crystal & symmetry & case & method & remark & result \\
\hline
hexagonal KCdP & P-6m2, hexagonal & - & r2SCAN & - & bulk modulus K 33 GPa \\
scheelite-type PrAsO$_{4}$ & - & - & HSE06 & 4f levels left out & calculated E$_{g}$ 6.42 eV \\
monoclinic NbSiCl$_{8}$ & C2/m, monoclinic & gap: HSE06, wavelength: 589, thickness: 500 & r²SCAN+rVV10 with independent particles and HSE06's gap & - & high-frequency dielectric constant ε$_{∞}$ in the independent-particle approximation 3.78 \\
orthorhombic MgAlPSe & Pmn2$_{1}$, orthorhombic & - & HSE06 & - & calculated E$_{g}$ 3.19 eV \\
open-framework Si (Si24) & - & - & an optimally tuned hybrid (PBE-based) & - & excess of the minimum direct energy gap over E$_{g}$ as predicted by the optimally tuned hybrid 0.06 eV; short-range HFX fraction α$_{SR}$ (tuned) 18.9 %; Wannier spread Ω of the orbital used for tuning 2.24 Å² \\
trigonal Ag$_{3}$Cr$_{2}$F$_{12}$ & P-31m, trigonal & - & r²SCAN+U & - & calculated lowest direct bandgap 0.67 eV \\
LiScPb & F-43m & - & r²SCANh & - & V/N 25.5 Å³/atom \\
orthorhombic ScPtGa & Pnma, orthorhombic & - & r2SCAN & - & bulk modulus K 135 GPa \\